Computed values

[r²SCAN on r²SCAN+rVV10 geometries] uncovered (111) face of aluminum, N atom (in NH2; bonded to 2 H, and to 2 Al of the surface) of the adsorbed product of the step NH3 → NH2* + H* (NH3 dissociates at a bond to H), 0.91 nm⁻² coverage (remark: the product may have lower forms): N Bader charge (ground state) = -1.78 e, final-state Bader charge of N, including the core-hole charge = -1.53 e, change in adsorbate Bader electron population from the ground state to the core-hole state (overestimates electron transfer) = 0.34
[DFT-LDA] perovskite SrHfO3 with 1 Zn for Hf and 2 La for Sr in 8 formula units, lowest arrangement found, stress-free, space group P1, pseudocubic axes a ≤ b ≤ c, single domain at 0 K and fixed strain (remark: the same calculation in r2SCAN+rVV10 missed its lab check): minimum principal static relative permittivity = 26.5, intermediate principal static dielectric constant = 26.8, static relative permittivity εr (maximum principal value) = 29.7
[ωB97X-D3(BJ)] the gas-phase reaction Hf(CH3O)3Cp + SiH(OSiH3)3 → HfH(CH3O)2Cp + Si(OCH3)(OSiH3)3, second reactant: a molecular model of a hydride; surface modeled: silica: ΔrS(298 K, 1 bar) = 11.0 J/(mol K), ZPE contribution to the enthalpy of reaction = -2.2 kJ mol⁻¹
[HSE06-D3(BJ)//r²SCAN+rVV10] amorphous InGaZnO4 with a surface OH density of 6.9 nm⁻², reaction OH* + H2O2 → OOH* + H2O (surface group's replacement), calculated in a cell of 1.16 square nanometers (remark: one patch of a glass that a learned potential made): calculated thin-slab band gap with surface states for the starting surface = 3.00 eV, E_HOMO (slab, vs. vacuum, before reaction) = -6.71 eV, lowest unoccupied energy level of the starting slab with respect to vacuum = -3.71 eV, calculated transition-state bandgap of the thin slab with surface states included = 2.54 eV, calculated E_LUMO − E_HOMO of the thin slab after the step (surface states counted, any volatile product removed) = 2.96 eV, highest occupied level of the slab relative to the vacuum level after the reaction and removal of any gaseous product = -6.38 eV
[r²SCAN] Ru in P63/mmc, in shear on (11-20) along [0001], other stresses relaxed: shear modulus G at small strain = 199 GPa
[DD-PBE0 on r²SCAN+rVV10 geometries] a (100) superlattice of anatase TiO2 and ZrO2, 2 and 2 cation planes in turn, stress-free, space group P2/c (remark: not checked against measurements): calculated energy gap = 4.49 eV
[r²SCAN] Pd2Al3 in P-3m1, unsupported nanowire of diameter 0.44 nm with its axis along [0001], made, modeled as a periodic Al3Pd2 cell of 5 atoms (remark: this method missed its lab check on elements' work functions): Φ = 4.20 eV
[HSE06 on r²SCAN geometries] amorphous In-Ga-Zn oxide (In:Ga:Zn = 3:1:1), Zn atom (bonded to 5 O; 3.29 Å from the defect) at an O vacancy with one H 2.2 Å away (charge -1; as H on metal; the missing O was bonded to 2 In and 1 Zn; the metals nearest to the vacant site are In at 1.6 Å, Zn at 1.7 Å, In at 2.4 Å, Ga at 3.3 Å and In at 3.5 Å) (remark: such values missed their lab check; a learned potential made the glass; it may ionize in a larger cell; metals trap two of the electrons, and in HSE06 such forms are almost never as stable as charge +1): nuclear quadrupole coupling constant C_Q of ⁶⁷Zn = 19.3 MHz
[LAK on r²SCAN geometries] non-crystalline In–Ga–Zn oxide with [In]:[Ga]:[Zn] = 1:3:6, Ga atom (bonded to 4 O; 2.59 Å from the defect) at interstitial H (charge -1; as a hydroxyl; nearest metals Zn at 2.3 Å, Zn at 2.5 Å, Ga at 2.6 Å, Ga at 2.6 Å and Zn at 2.7 Å) (remark: such values missed their lab check; a learned potential made the glass; it may ionize in a larger cell; metals trap two of the electrons, and in HSE06 such forms are almost never as stable as charge +1): ⁷¹Ga NMR quadrupolar coupling parameter C_Q = -18.3 MHz
[harmonic transition-state theory on RPBE//rev-vdW-DF2] the reaction Ru(C6H6)(chd)* → Ru(chd)* + C6H6* on Al/Ru-terminated RuAl(110), chd: 1,3-cyclohexadiene (remark: the path may rise further; only an estimate, as no saddle converged): log10 of the reverse reaction rate per site in s⁻¹ at unit coverages and 300 °C = -16.0, log10 of the reactive sticking coefficient at 300 °C = -24.4
[HSE06 on r²SCAN+rVV10 geometries] polar orthorhombic (Pca21) HfO2 with Y on 12.5% of the cation sites and Mo on 6.25% of the cation sites, stress-free, one quasi-random Hf26Y4Mo2O64 cell, uniform polarization reversal through the tetragonal structure (remark: not checked against measurements; probably an upper bound): transition-state energy for polarization switching, relative to the initial polar state = 26.7 meV per formula unit
[r²SCAN on HSE06 geometries] zinc-blende GaP in F-43m, copper-on-gallium substitution (CuGa), charge -1, spin 1/2, about C1 symmetry, nucleus: P with 4 Ga at 2.36 to 2.39 Å, 5.93 Å from the atom with the most spin (remark: the isotropic part lacks core polarization): ³¹P isotropic hyperfine interaction a_iso = 35.7 MHz, axial hyperfine parameter b of phosphorus-31 (with A∥ = a + 2b) = 13.2 MHz